Calculated properties

Within PBEsol, a neutral vacancy on the P sublattice (4-fold site) in La2Ni4AlP3 (space group P-4m2) (relative to the pure elements, supercell of 30 atoms) is found to have a defect formation energy of 3.65 eV. A neutral Ti-on-Rh antisite in TiRhCu4 (space group F-43m) (24-atom cell, from the pure elements) was studied in PET-OMat-S (machine-learned potential), where its defect formation energy equals 0.63 eV.